DFT results

## Gd–Ge co-doped polar o-phase Hf0.5Zr0.5O2 (Pca2_1) with Gd on 6.25% and Ge on 3.12% of cation sites, compensated by vacancies on 1.56% of O sites, cell and ions relaxed to zero stress, single Zr15Hf14Gd2GeO63 SQS cell
DFT (r2SCAN) results
remark: not checked against measurements
unit-cell edge length a: 5.277 Å
b-axis lattice parameter: 5.076 Å
c-axis lattice parameter: 5.107 Å

## beta-N4Si3, vacancy–hydrogen defect pair (V_N–H_i), charge +2, Cs symmetry, atom: the defect's H, with 2 Si as neighbours
DFT (r2SCAN) results
highest single-atom vibrational wavenumber with all other atoms frozen: 1119 cm-1
Einstein wavenumber along the intermediate principal axis (all other atoms fixed): 1085 cm-1
lowest vibrational wavenumber from the single-atom partial Hessian (all other atoms frozen): 903 cm-1

## isolated neutral Se–Zr diatomic system, lowest-energy state found, separate α and β spatial orbitals
scalar-relativistic r2SCAN results
number of unpaired electrons (nα − nβ) at r = 1.3 Å: 4
number of unpaired electrons (nα − nβ) at r = 1.4 Å: 4
number of unpaired electrons (nα − nβ) at r = 1.5 Å: 2
number of unpaired electrons (nα − nβ) at r = 1.6 Å: 2
number of unpaired electrons (nα − nβ) at r = 1.8 Å: 2
number of unpaired electrons (nα − nβ) at r = 2 Å: 2

## bare molybdenum(110) versus amorphous SiO2, OH coverage 4.1 nm⁻², initial uptake of tricarbonyl(trimethylenemethane)ruthenium after the inhibitor butanal (100 Pa; a full layer wherever it stays), gas-phase precursor at a pressure of 10 Pa
transition-state theory on r2SCAN+rVV10 (no better than guessing on published processes) results
remark: this method missed its lab check on sticking probabilities; first steps on ideal surfaces, not a film's selectivity; one patch of a glass that a learned potential made; the limits are for a further step that takes 1 s or no time; the reference surface relaxed to a lower form; the slab has a lower form; this approach missed its lab check on selectivity; uptake on Mo(110) may be too high
lower bound on log10(r_uptake on Mo(110) / r_uptake on SiO2) at 250 °C: -25.4
lower bound on log10(r_uptake on Mo(110) / r_uptake on SiO2) at 350 °C: -21.5
upper limit of log10 of the uptake rate on Mo(110) over that on SiO2 at 250 °C: -23.9
upper limit of log10 of the uptake rate on Mo(110) over that on SiO2 at 350 °C: -18.2

## InAs (F-43m) with Be on 6.25% of the In sites (1.1×10²¹ cm⁻³), periodic array of neutral dopants, at the undoped r2SCAN+rVV10 lattice, no spin-orbit coupling
HSE06 on r2SCAN geometries results
remark: not checked against measurements
energy difference between the valence band edge and the Fermi level (Ev − EF): 0.288 eV
E_CBM − EF: 0.698 eV

## an isolated pair of neutral Mn and Pb atoms, lowest electronic state found, relative to the separate atoms
scalar-relativistic ωB97M-V results
remark: not checked against measurements; lacks spin-orbit coupling, which matters here
pair interaction energy at an interatomic distance of 1 Å: 192.6 eV
pair interaction energy at an interatomic distance of 1.1 Å: 127.6 eV
pair interaction energy at an interatomic distance of 1.2 Å: 85.57 eV
pair interaction energy at an interatomic distance of 1.3 Å: 57.26 eV
pair interaction energy at an interatomic distance of 1.4 Å: 38.14 eV
pair interaction energy at an interatomic distance of 1.5 Å: 25.42 eV

## hydroxylated (-111) face of monoclinic-phase HfO2 bearing 2.3 terminal and 2.3 bridging OH groups per square nanometer, N atom (in C8H21HfN2O; bonded to 2 C and Hf, and to Hf of the surface) of the adsorbed product of the step O-Hf(NEt2)3* + H2O → O-Hf(NEt2)2(OH)* + HNEt2 (earlier: Hf(NEt2)4 binds at O-H and loses NEt2 as HNEt2), surface coverage 0.76 nm⁻²
PBEsol ΔSCF on r2SCAN+rVV10 geometries results
remark: its lab check passed, but had no case like this; the product may have lower forms
nitrogen 1s ionisation energy referred to the adsorbate-free surface's vacuum level after calibration against a single measured line: 403.16 eV

## alpha-GaN, germanium atom occupying a nitrogen lattice site (GeN), charge 0, spin 1/2, about C1 symmetry, nucleus: Ga with 4 N at 1.93 to 1.95 Å, 4.94 Å from the atom with the most spin
DD-PBE0 on HSE06 geometries results
⁶⁹Ga quadrupole coupling constant: -4.06 MHz
atomic spin population (Voronoi partitioning): 0.006 electrons

## HI adsorbed on Al/Ni-terminated NiAl(110) precovered with 4.3 I per nm², 0.94 nm² cell
RPBE//rev-vdW-DF2 results
remark: the same calculation in rev-vdW-DF2 missed its lab check on clean surfaces; an adsorbed state may be short-lived; it binds differently on the clean surface
E_ads − E_ads(clean surface), positive if weaker: 0.14 eV

## intermediate in the aqueous cleavage of the Si-Si bond of Si(GeH3)(SiH3)(OH)-SiH3 (a cluster model of SiGe) by HF, 3 further explicit waters, etchant at 1 mol/L, associative path; at this point: adduct
B3LYP-D4/C-PCM results
Si–Si distance to the leaving group: 2.347 Å
Si–F distance to the incoming group: 1.787 Å
entering group–reaction centre–leaving group bond angle: 93 °

## Co(0001) with 4.8 F per nm² on its terrace, etch step *CoF + *F → CoF2(g) (the Co is an adatom, and takes F from the terrace), 0.84 nm² cell
r2SCAN+rVV10 results
remark: not checked against measurements; the initial surface has a lower form; the open-shell product is less sure
energy of reaction with the products at infinite separation: 2.52 eV

## 8-formula-unit perovskite BaTiO3 cell containing 2 Al in place of Ti and 1 vacant O site, lowest in energy of the arrangements tried, relaxed to σij = 0, P4mm space group
HSE06 on r2SCAN+rVV10 geometries results
remark: not checked against measurements
computed VBM–CBM gap: 3.51 eV

## gaseous FCO, name: fluoroformyl radical
binary-encounter-Bethe (BEB) theory on Hartree-Fock orbitals with an ωB97M-V threshold results
remark: not checked against measurements
total cross section for ionization by electron impact at 12 eV: 0.0228 Å²
total cross section for ionization by electron impact at 15 eV: 0.119 Å²
total cross section for ionization by electron impact at 20 eV: 0.475 Å²
total cross section for ionization by electron impact at 30 eV: 1.55 Å²
total cross section for ionization by electron impact at 50 eV: 2.82 Å²
total cross section for ionization by electron impact at 70 eV: 3.37 Å²

## amorphous SiO2 with 4.1×10¹⁴ OH/cm², 3-hexyne adsorbed, cell footprint 1.45 nm², gas pressure set to 10 Pa
transition-state theory on r2SCAN+rVV10 results
remark: not checked against measurements; one patch of a glass that a learned potential made; the slab has a lower form
log₁₀ of the equilibrium fractional surface coverage of the undissociated molecule at 250 °C, reactions excluded: -4.7

## B at the Σ11 (113)[1-10] symmetric tilt grain boundary in fcc Rh, 1.19 solute atoms per nm²
DFT (PBEsol) results
remark: the same calculation in r2SCAN missed its lab check
solute segregation energy from its most stable site in bulk Rh to the most favourable segregation site (negative for exothermic segregation): -0.98 eV

## diamond cubic Si, germanium–carbon defect pair (Ge_Si–C_i), charge 0, Cs symmetry, local vibrational mode: the highest of 2
DFT (r2SCAN) results
fraction of the mode's kinetic energy localized on the defect's C atom: 0.81
fractional contribution to the mode kinetic energy from a Si neighbour 1.81 Å away from the C of the defect: 0.08
fractional contribution to the mode kinetic energy from a Si neighbour 1.80 Å away from the C of the defect: 0.06
fractional contribution to the mode kinetic energy from a Si neighbour 1.73 Å away from the C of the defect: 0.05
angle of the mode eigenvector to a ⟨111⟩ axis at the defect's carbon atom: 12 °

## bare Ru(0001) surface, bis(ethylcyclopentadienyl)ruthenium adsorbed on a full inhibitor layer of trimethoxy(propyl)silane (bound by Si(nPr)(OMe)3 → SiC6H15O3* + ½ H2; 1.9 per nm²), less one molecule per cell,, 1.57 nm² supercell
r2SCAN+rVV10 results
closest H···Ru contact, H of the molecule to Ru of the surface: 1.79 Å
minimum distance between ruthenium atoms of the molecule and surface ruthenium atoms: 2.51 Å
vertical distance of the precursor's Ru above the undisturbed layer's highest heavy atom: -3.2 Å
net molecular charge in the adsorbed state (Bader partitioning): -0.33 e

## bulk crystalline ZrO2 (P21/c), etch reaction ZrO2(s) + 4 Hacac(g) → Zr(acac)4(g) + 2 H2O(g)
RPBE//r2SCAN+rVV10 results
remark: only r2SCAN+rVV10 has a lab check's verdict
energy change of the overall reaction per etched atom: 0.42 eV

## gaseous RhH(acac)(NH2), acac: acetylacetonate
PBE0-D3(BJ)//ωB97X-D3(BJ) results
spin-splitting energy E(S = 1) − E(S = 0): 22.2 kJ/mol

## zinc-blende AlAs (F-43m), C on As's site, charge -1, no free-carrier scattering, 1e20 defects/cm³
HSE06 (partly with r2SCAN force constants) + T-matrix and Boltzmann transport results
remark: the same calculation in r2SCAN missed its lab check on dopants that give free carriers; the defect's scattering is probably a little low
phonon thermal conductivity at 300 K with defect-induced force-constant changes but no mass difference: 57.9 W/mK

## the aqueous half-reaction [VF2(H2O)4]⁺ + e⁻ ⇌ [VF2(H2O)4]
ωB97M-V/SMD//B3LYP-D4 with no outer waters and a literature proton hydration energy results
remark: this method missed its lab check; the method's mean absolute error on like measurements is 0.49 V
standard reduction potential vs. SHE: -0.68 V

## MnP-type PdSi (Pnma)
optB88-vdW//rev-vdW-DF2 results
remark: counts from a falsely ferromagnetic state of an element
heat of formation: -0.45 eV per atom
experiment: formation enthalpy -54 kJ/mol

## homogeneous gas-phase silylation step SiH2I2 + SiH4 → SiH3SiHI2 + H2
ωB97M-V//ωB97X-D3(BJ) results
remark: not checked against measurements
heat of reaction ΔH at 298 K: 9.3 kJ/mol
molar Gibbs energy change on reaction at 100 °C and a pressure of 1 bar: 14.0 kJ/mol
molar Gibbs energy change on reaction at 200 °C and a pressure of 1 bar: 15.1 kJ/mol
molar Gibbs energy change on reaction at 300 °C and a pressure of 1 bar: 16.0 kJ/mol
molar Gibbs energy change on reaction at 400 °C and a pressure of 1 bar: 16.6 kJ/mol

## isolated neutral O–Bi diatomic system, lowest-energy state found, separate α and β spatial orbitals
scalar-relativistic r2SCAN results
number of unpaired electrons (nα − nβ) at r = 1.1 Å: 1
number of unpaired electrons (nα − nβ) at r = 1.2 Å: 1
number of unpaired electrons (nα − nβ) at r = 1.3 Å: 1
number of unpaired electrons (nα − nβ) at r = 1.4 Å: 1
number of unpaired electrons (nα − nβ) at r = 1.5 Å: 1
number of unpaired electrons (nα − nβ) at r = 1.6 Å: 1